NaBaSb (space group P4/nmm) by r2SCAN -> mean atomic volume 35.6 Å^3/atom